Computed values

When Cr₄BC (space group I422) (+1.6% equibiaxial strain in (001)) is calculated with HSE06 hybrid DFT, the density of states within about 0.2 eV of the Fermi level is 0.487 states/eV per atom.

We ran PBEsol+SOC on AgRh₇ (space group Fm-3m) and found that its density of states within about 0.2 eV of the Fermi level is 1.617 states/eV per atom.

We ran r2SCAN meta-GGA on Sc3N (space group R-3c) (on the lattice of Sc3O) (remark: doubtful: the average over energy may be far from the value at the Fermi level itself, and can even change the other way) and found that its density of states within about 0.2 eV of the Fermi level is 1.130 states/eV per atom.

When WP2 (space group C2/m) (+1.12% shear strain between [010] and [100]) is calculated with DFT (PBEsol), the density of states within about 0.2 eV of the Fermi level is 0.274 states/eV per atom, the energy relative to the unstrained cell is 0.677 meV/atom and the shear stress is 1.343 GPa.

We ran WC on V₂PtCoSi₄ (space group Pm) and found that its density of states within about 0.2 eV of the Fermi level is 0.497 states/eV per atom, its spin polarisation near the Fermi level is 5.48 % and its largest spin moment on one atom is 0.220 μB.

When Ga₂S₂Te (space group R-3m) ((0001) in-plane biaxial strain of -3%, no out-of-plane cell relaxation) is calculated with TM, the density of states within about 0.2 eV of the Fermi level is 0.235 states/eV per atom.

We ran r2SCAN meta-GGA on NiMo₂W₂ (space group P1) (-1.5% equibiaxial strain in (001)) and found that its density of states within about 0.2 eV of the Fermi level is 0.979 states/eV per atom, its energy relative to the unstrained cell is 6.513 meV/atom and its mean in-plane stress, positive in tension is -4.371 GPa.

We ran BEEF-vdW on PbYb₃C (space group Pm-3m) and found that its density of states within about 0.2 eV of the Fermi level is 1.565 states/eV per atom.

We ran PBEsol+SOC on U₃Si (space group I4/mmm) (initial structure: Fmmm) and found that its density of states within about 0.2 eV of the Fermi level is 2.150 states/eV per atom.

We ran r2SCAN meta-GGA on Fe₂ThSi₂ (space group I4/mmm) (-3.6% axial strain in the [100] direction) and found that its density of states within about 0.2 eV of the Fermi level is 0.616 states/eV per atom, its energy relative to the unstrained cell is 13.85 meV/atom and its uniaxial stress, positive in tension is -7.797 GPa.

We ran r2SCAN meta-GGA on Tl₂Pd₃SeS (space group R3m) and found that its density of states within about 0.2 eV of the Fermi level is 0.559 states/eV per atom, its shear modulus (Hill average) is 15.99 GPa, its Young's modulus (Hill average) is 43.90 GPa, its elastic constant C11 is 82.44 GPa, its elastic constant C12 is 58.07 GPa and its elastic constant C13 is 40.54 GPa.

We ran rev-vdW-DF2 on Re2WS4Te2 (space group P3m1) and found that its density of states within about 0.2 eV of the Fermi level is 0.449 states/eV per atom.

We ran LAK on In₂MgGeN₄ (space group Pmm2) (keeping the MgIn₂SnN₄ lattice) and found that its density of states within about 0.2 eV of the Fermi level is 0.046 states/eV per atom.

When epsilon-Ag3Sn (space group Pmmn) is calculated with HSE12s, the density of states within about 0.2 eV of the Fermi level is 0.210 states/eV per atom.

We ran vdW-DF-cx on Ir₃MoTi₄ (space group I4/mmm) and found that its density of states within about 0.2 eV of the Fermi level is 0.537 states/eV per atom.

We ran rSCAN on Sn (space group Pm-3n) (remark: doubtful: the k-mesh, or the interpolation on it, may be too coarse) and found that its density of states within about 0.2 eV of the Fermi level is 0.573 states/eV per atom.

When Nb₂CaKO₆ (space group Cmmm) (strained +4.5% in shear between [010] and [001]) is calculated with r2SCAN meta-GGA, the density of states within about 0.2 eV of the Fermi level is 0.183 states/eV per atom, the energy relative to the unstrained cell is 6.507 meV/atom and the shear stress is 3.634 GPa.

We ran r2SCAN meta-GGA on ZnRh₄Zr₂Sc (space group R-3m) (-1.5% equibiaxial strain in (11-20)) and found that its density of states within about 0.2 eV of the Fermi level is 0.559 states/eV per atom, its energy relative to the unstrained cell is 5.610 meV/atom and its mean in-plane stress, positive in tension is -3.750 GPa.

We ran HISS on InIr₄Ca₂Ge₃ (space group P-4m2) (-2.4% axial strain in the [001] direction) and found that its density of states within about 0.2 eV of the Fermi level is 0.304 states/eV per atom, its energy relative to the unstrained cell is 2.495 meV/atom and its uniaxial stress, positive in tension is -2.224 GPa.

When SmAg2Zn (space group C2/c) is calculated with DFT (PBEsol), the density of states within about 0.2 eV of the Fermi level is 2.908 states/eV per atom, the spin polarisation near the Fermi level is 84.67 % and the largest spin moment on one atom is 5.626 μB.

We ran PBEsol+SOC on NiCo₃ (space group P6₃/mmc) and found that its density of states within about 0.2 eV of the Fermi level is 0.688 states/eV per atom, its largest spin moment on one atom is 1.612 μB and its largest orbital moment on one atom, in size is 0.066 μB.

We ran r2SCAN meta-GGA on Ni₅Fe₂Cr (space group I4/mmm) ((001) in-plane biaxial strain of -3%, no out-of-plane cell relaxation) (remark: doubtful: it relaxed to a cell whose proportions differ from the given one's by over 8%) and found that its density of states within about 0.2 eV of the Fermi level is 0.890 states/eV per atom, its spin polarisation near the Fermi level is -14.63 %, its largest spin moment on one atom is 2.986 μB, its energy relative to the unstrained cell is 24.30 meV/atom and its mean in-plane stress, positive in tension is -9.498 GPa.

When CoTi₃Hf₃SeS (space group P-6) (+1.6% equibiaxial strain in (0001)) is calculated with HSE06 hybrid DFT, the density of states within about 0.2 eV of the Fermi level is 0.416 states/eV per atom, the energy relative to the unstrained cell is 6.430 meV/atom and the mean in-plane stress, positive in tension is 3.837 GPa.

When InLa₂Te (space group R-3m) is calculated with DFT (PBEsol), the density of states within about 0.2 eV of the Fermi level is 0.596 states/eV per atom, the mean Fermi velocity is 3.902 10⁵ m/s and the energy relative to the Cmcm structure is 96.47 meV/atom.